First-principles data

KOs(PO4)2 (space group R-3, No. 148) was studied in r2SCAN shifted to the HSE06 gap, where its n_∞ equals 1.89, its clamped-ion dielectric permittivity ε(∞) equals 3.58, its 589 nm refractive index equals 2.02, its Δn (long-wavelength limit) equals 0.035, its Δn at 589 nm equals 0.116 and its direct-transition absorption onset at α = 1 × 10⁴ cm⁻¹ equals 2.40 eV.

Within r2SCAN shifted to the HSE06 gap, chalcomenite (CuSeO3·2H2O) is found to have a n_∞ of 1.71, a clamped-ion dielectric permittivity ε(∞) of 2.93, a 589 nm refractive index of 1.74, a Δn (long-wavelength limit) of 0.018, a Δn at 589 nm of 0.024 and an Abbe number of 33. Experiment gives it a refractive index of 1.732 (chalcomenite, at 589 nm).

Within r2SCAN+rVV10 shifted to the HSE06 gap, RbLiMg2Cl6 (space group C2/c, No. 15) is found to have a n_∞ of 1.56, a clamped-ion dielectric permittivity ε(∞) of 2.44, a 589 nm refractive index of 1.58, a Δn (long-wavelength limit) of 0.009, a Δn at 589 nm of 0.009 and an Abbe number of 51.

RbSO3F (space group Pnma, No. 62) was studied in r2SCAN shifted to the HSE06 gap, where its n_∞ equals 1.49, its clamped-ion dielectric permittivity ε(∞) equals 2.23, its 589 nm refractive index equals 1.50, its Δn (long-wavelength limit) equals 0.020, its Δn at 589 nm equals 0.021 and its Abbe number equals 88.